First-principles data

AlAsGa<sub>2</sub>Sb<sub>2</sub> in Cm, neutral interstitial aluminum (Al<sub>i</sub>), 36-atom host supercell, chemical potentials taken from the elemental phases by PBE (remark: doubtful) => E<sub>form</sub> 1.06 eV
ordered W<sub>0.5</sub>Mo<sub>0.5</sub>STe in P3m1, neutral tungsten monovacancy (VW), 24-atom host supercell, chemical potentials taken from the elemental phases by LDA (remark: doubtful: it includes the strain energy of another functional's geometry) => E<sub>form</sub> 3.61 eV
Si<sub>4</sub>TaTi in P2<sub>1</sub>/m by PET-MAD-S 1.6 (machine-learned potential) => ΔH<sub>f</sub> -0.45 eV/atom
Ag<sub>2</sub>Sc, (001) surface slab, thickness ≈ 14 Å, Au substituted for the outermost Ag by PBE => density of states within about 0.2 eV of the Fermi energy 0.715 states/eV per atom